Calculated properties

PBEsol on r2SCAN geometries predicts that Sn on Ru's site in Ru2Al3 in I4/mmm (rich limits set by the pure elements or spontaneous vacancies, ignoring other compounds) (remark: not checked against measurements) has a heat of solution of bulk tin at the Ru-rich limit of 2.55 eV and a heat of solution of bulk tin at the Al-rich limit of 0.87 eV.

PBEsol on r2SCAN geometries predicts that a single interstitial Cd atom in a-Si3N4 (charge +2, Fermi level at the gap centre, ⟨lowest-energy site⟩ averaged over the simulation cells) (remark: not checked against measurements; a learned potential made the glass; the guest binds to a flaw of the glass in some cells) has an E_sol vs. bulk Cd of 1.79 eV and an E_sol vs. isolated Cd atom of 0.60 eV.

r2SCAN+rVV10 on rescaled r2SCAN geometries predicts that nitrogen trapped by the aluminum vacancy in trigonal Al3Ni2 in P-3m1, no. 164 (most stable inequivalent Al site, 4 Al neighbours around N, a single Ni moved off its own site onto an Al site, including the vacancy formation energy, N supplied by NH3 with H2 as by-product, Al removed to elemental Al) (remark: not checked against measurements) has a solution energy E_sol excluding zero-point energy of 3.89 eV and a solution energy E_sol with r²SCAN ZPE of 3.46 eV.

PBEsol on rescaled r2SCAN geometries predicts that a P interstitial (P_i) in orthorhombic titanium disilicide (TiSi2) in Fddd, no. 70 (preferred site, P from PH3 with H2 evolution) (remark: not checked against measurements; the lowest interstitial has a host atom off its site, which may take a high barrier to reach; in the undisturbed crystal it would dissolve less, bind to vacancies more strongly and perhaps move faster) has a solution energy E_sol excluding zero-point energy of 1.97 eV and a solution energy E_sol with r²SCAN ZPE of 1.79 eV.

r2SCAN+rVV10 on r2SCAN geometries predicts that an interstitial Cr atom in amorphous hydrogenated silicon carbonitride, a-SiCN:H, containing 39 at.% H (in the 0 charge state, mean over the most stable site of each cell) (remark: not checked against measurements; the glass is a bond-switching model) has an E_sol vs. bulk Cr of 1.61 eV and an E_sol vs. isolated Cr atom of -2.14 eV.

r2SCAN meta-GGA predicts that a single interstitial Zr atom in a-TiSi (initially placed in the largest voids and relaxed, averaged over sites) (remark: not checked against measurements; a learned potential made the glass) has an E_sol vs. bulk Zr of -0.54 eV.

PBEsol on r2SCAN geometries predicts that Bi on the Si site (Bi_Si) in orthorhombic titanium monosilicide (TiSi) in Pnma, no. 62 (remark: not checked against measurements) has a Bi impurity formation energy, referenced to bulk Bi and bulk Si of 3.32 eV.

PBEsol on r2SCAN geometries predicts that Sc on the Ti site (Sc_Ti) in tetragonal titanium trialuminide (TiAl3) in I4/mmm, no. 139 (remark: not checked against measurements) has a Sc impurity formation energy, referenced to bulk Sc and bulk Ti of 0.27 eV.

PBEsol on r2SCAN geometries predicts that Pt on the N site (Pt_N) in hexagonal niobium mononitride (NbN) in P-6m2, no. 187 (chemical potentials bounded by the elemental phases or spontaneous vacancy formation, competing compounds not considered) (remark: not checked against measurements) has a heat of solution of bulk platinum at the Nb-rich limit of 6.69 eV and a heat of solution of bulk platinum at the N-rich limit of 9.35 eV.

PBEsol on r2SCAN geometries gives substitutional Ca (Ca_Zr) in hexagonal zirconium (Zr) in P63/mmc, no. 194 (remark: not checked against measurements) an E_sol(Ca) vs. bulk Ca of 1.00 eV.

optB86b-vdW on r2SCAN geometries predicts that Nb on Ta's site in Ta2AlC in P63/mmc (remark: not checked against measurements) has a Nb impurity formation energy, referenced to bulk Nb and bulk Ta of -0.04 eV.

RPBE on r2SCAN geometries gives Sc on the Al site (Sc_Al) in hexagonal vanadium aluminium carbide (V2AlC) in P63/mmc, no. 194 (remark: not checked against measurements) a Sc impurity formation energy, referenced to bulk Sc and bulk Al of 0.94 eV.